Calculated properties

According to PET-OMat-S+D3(BJ) (machine-learned potential), B-V₂O₅ [C2/c] has a max. Γ phonon freq. (computed cell) of 906.5 cm-1.
According to PET-OMat-S (machine-learned potential), InAlGa₂As₄ [I4̄] has a max. Γ phonon freq. (computed cell) of 325.9 cm-1 and a mixing energy relative to InGa₃As₄ and InAl₃As₄ in the I4̄2m structure of 0.897 meV/atom.
At the PET-OMAD-S (machine-learned potential) level, A15 Nb₃Bi shows a max. Γ phonon freq. (computed cell) of 212.0 cm-1.
At the Hartree-Fock level, Cu2AlGaS2Se2 [C2] shows a max. Γ phonon freq. (computed cell) of 431.2 cm-1 and a mixing energy relative to CuAlSSe and CuGaSSe in the I212121 structure of 0.526 meV/atom.
At the PBEsol level, NaH2N [Pmmn] shows a max. Γ phonon freq. (computed cell) of 3350 cm-1.
According to MACE-MPA-0 (machine-learned potential), NbW3 [Pm-3n] has a max. Γ phonon freq. (computed cell) of 213.3 cm-1 and an alloy formation energy referenced to the Pm3̄n phases of tungsten and niobium of 77.92 meV/atom.
At the r²SCAN+D3(BJ) level, ZrSe₂ [R3̄m] shows a max. Γ phonon freq. (computed cell) of 260.7 cm-1.
According to r2SCAN, Ba6ZrSe2S6 [Fm-3m] has a max. Γ phonon freq. (computed cell) of 281.8 cm-1 and a mixing energy relative to Ba₆ZrS₈ and Ba₆ZrSe₈ in the Fm3̄m structure of 15.05 meV/atom.
According to r2SCAN, CsKMnF₂Cl₄ [I4̄m2] has a max. Γ phonon freq. (computed cell) of 632.2 cm-1 and a largest atomic spin magnetic moment of 2.671 μB.
At the HSE06 level, CuAgHgI₄ [I4̄] shows a max. Γ phonon freq. (computed cell) of 127.2 cm-1 and a mixing energy relative to Ag₂HgI₄ and Cu₂HgI₄ in the I4̄2m structure of -0.223 meV/atom.
At the HSE06 level, Cu₃As [Pm3̄m] shows a max. Γ phonon freq. (computed cell) of 319.8 cm-1.
At the SevenNet-0 (machine-learned potential) level, Sc₃ZnC [Pm3̄m] shows a max. Γ phonon freq. (computed cell) of 593.2 cm-1.
According to r2SCAN, MgCuInTe2S [Cm] has a max. Γ phonon freq. (computed cell) of 325.1 cm-1 and a mixing energy relative to MgCuInTe₃ and MgCuInS₃ in the Cm structure of 39.38 meV/atom.
According to r²SCAN+D3(BJ), AlGaO₃ [Cmc2₁] has a max. Γ phonon freq. (computed cell) of 808.2 cm-1.
At the PET-OMAD-S (machine-learned potential) level, SrZnIn [C2/m] shows a max. Γ phonon freq. (computed cell) of 159.5 cm-1.
According to Stillinger-Weber (force field), Hg₄Se₃S [Amm2] has a max. Γ phonon freq. (computed cell) of 343.3 cm-1 and a mixing energy relative to HgS and HgSe in the P42/mnm structure of 5.609 meV/atom.
At the r2SCAN level, Y₄Lu₂WO₁₂ [P1̄] shows a max. Γ phonon freq. (computed cell) of 800.5 cm-1 and a mixing energy relative to Y₆WO₁₂ and Lu₆WO₁₂ in the R3̄ structure of 0.517 meV/atom.
At the PBEsol level, KNaAg₂C₄N₄ [P2/m] shows a max. Γ phonon freq. (computed cell) of 2174 cm-1 and a mixing energy relative to NaAgC₂N₂ and KAgC₂N₂ in the R3̄m structure of 6.511 meV/atom.
According to PET-OMat-S (machine-learned potential), Zr₂ZnN [C2/m] has a max. Γ phonon freq. (computed cell) of 507.1 cm-1.
According to GFN1-xTB (tight binding), GaAl₃As₂PSb [Pm] has a max. Γ phonon freq. (computed cell) of 406.6 cm-1 and a mixing energy relative to GaAl₃As₃Sb and GaAl₃P₃Sb in the Amm2 structure of -11.12 meV/atom.
At the PBEsol level, tetragonal perovskite SrZrO₃ shows a max. Γ phonon freq. (computed cell) of 797.7 cm-1.
At the r2SCAN level, SnSi₄ [C2/m] shows a max. Γ phonon freq. (computed cell) of 494.3 cm-1.
At the PBEsol level, Ga₈Sb₇As [F4̄3m] shows a max. Γ phonon freq. (computed cell) of 222.8 cm-1 and a mixing energy relative to GaAs and GaSb in the F4̄3m structure of 13.09 meV/atom.
According to r²SCAN+D3(BJ), TiS₂ [Cm] has a max. Γ phonon freq. (computed cell) of 409.4 cm-1.